We ran PBEsol on Li$_{2}$Ba$_{2}$ZrS$_{5}$ (010) (C2/m, no. 12) (8.0 Å thin film) and found that its electron affinity is 2.87 eV.

When a (110) film of PbSbO$_{2}$I (≈11-Å-thick layer, indices in the ordered crystal's lattice basis) is calculated with r²SCAN, the electron affinity is 3.39 eV.

When the (010) surface of Ga2AlPAs2 (Imm2) (5.9 Å film) is calculated with vdW-DF2, the electron affinity is 4.84 eV.

We ran v2-sregTM on a sheet of Fe$_{2}$Ga$_{2}$S$_{5}$ (P-3m1, no. 164) (1-layer slab) (remark: not the ground state) and found that its electron affinity is 4.32 eV.

When Y$_{2}$Cu$_{2}$O$_{5}$ (010) (C2/m, no. 12) (5.8 Å thin film) is calculated with r2SCAN+rVV10+SOC, the electron affinity is 4.13 eV.

When a sheet of Hf$_{3}$SnS$_{8}$ (P2/m, no. 10) (1-layer slab) is calculated with r2SCAN+rVV10, the electron affinity is 5.56 eV.

When the (001) surface of GeO2 (C2/m) (15.1 Å film) is calculated with HISS, the electron affinity is 4.78 eV.

We ran LAK on SrB$_{2}$C$_{2}$ (101) (I4/mcm, no. 140) (8.9 Å thin film) and found that its electron affinity is 3.00 eV.

We ran r2SCAN+D3(BJ) on MgBe$_{2}$Te$_{3}$ (010) (Cc, no. 9) (18.9 Å thin film) and found that its electron affinity is 3.09 eV.

We ran r2SCAN+rVV10 on the (110) surface of BeCdO2 (I-42d) (6.5 Å film) and found that its electron affinity is 3.84 eV.

When Ba$_{2}$SnTe$_{3}$ (001) (C2/c, no. 15) (13.6 Å thin film) is calculated with r²SCAN, the electron affinity is 2.10 eV.

When a sheet of ordered Hf$_{0.6}$Ti$_{0.4}$S$_{0.8}$Se$_{1.2}$ is calculated with LDA, the electron affinity is 5.55 eV.

When the (001) surface of InGaAl2O6 (C2/c) (7.8 Å film) is calculated with WC, the electron affinity is 5.37 eV.

When a sheet of GeBiTe$_{3}$ (P-31m, no. 162) (1-layer slab) is calculated with LDA, the electron affinity is 4.51 eV.

We ran HISS on the (110) surface of MgZrN2 (I41/amd) (11.0 Å film) and found that its electron affinity is 2.27 eV.

We ran HSE06 on CsCrVCl$_{6}$ (11-20) (P312, no. 149) (12.4 Å thin film) and found that its electron affinity is 4.43 eV.

When scheelite-type ScVO$_{4}$ (101) (13.2 Å thin film) is calculated with r²SCAN, the electron affinity is 3.88 eV.

When ordered Zr$_{0.5}$Ti$_{0.5}$O$_{2}$ (001) (C2/m, no. 12) (14.4 Å thin film) is calculated with r²SCAN, the electron affinity is 3.43 eV.

We ran PBEsol on ordered In$_{0.8}$Al$_{0.2}$As$_{0.6}$Sb$_{0.4}$ (11-20) (R3m, no. 160) (8.7 Å thin film) and found that its electron affinity is 3.98 eV.

We ran r2SCAN+SOC on BaSrSi (110) (F-43m, no. 216) (13.6 Å thin film) and found that its electron affinity is 2.45 eV.

When the (110) surface of ScCuSSe (C2/m) (10.7 Å film) is calculated with HSE06, the electron affinity is 3.78 eV.

We ran HSE06+D3(BJ) on a sheet of YBr3 (R-3) (2 layers) and found that its electron affinity is 3.08 eV.

We ran mBEEF on Ta$_{2}$SnO$_{6}$ (010) (C2/m, no. 12) (5.8 Å thin film) and found that its electron affinity is 3.27 eV.

When the (11-20) surface of InGaP2 (P3m1) (4.0 Å film) is calculated with rev-vdW-DF2, the electron affinity is 3.95 eV.

We ran r²SCAN on α-PbO2-type MgF$_{2}$ (010) (5.6 Å thin film) and found that its electron affinity is 1.76 eV.

We ran HISS+SOC on a sheet of ordered Hf$_{0.5}$Ti$_{0.5}$S$_{0.5}$Se$_{1.5}$ (Pm, no. 6) (1-layer slab) (remark: doubtful: this k-mesh is coarse for a metal) and found that its electron affinity is 5.21 eV.

When CdZrF$_{6}$ (001) (Fm-3m, no. 225) (8.4 Å thin film) is calculated with GAM, the electron affinity is 4.15 eV.

We ran HISS on the (010) surface of GaAlS2Se (Cm) (11.2 Å film) and found that its electron affinity is 3.75 eV.

We ran N12 on a sheet of In$_{2}$GaTeSe$_{2}$ (remark: doubtful) and found that its electron affinity is 3.84 eV.

We ran PBEsol on a (11-20) film of PbTe (approximately 11 Å thick, with Hg on the outermost Pb sites) and found that its electron affinity is 4.62 eV.

When BeCdSSe (11-20) (P3m1, no. 156) (5.7 Å thin film) is calculated with PBEsol, the electron affinity is 3.78 eV.

We ran r²SCAN on a sheet of ordered PtSe$_{1.5}$Te$_{0.5}$ and found that its electron affinity is 4.86 eV.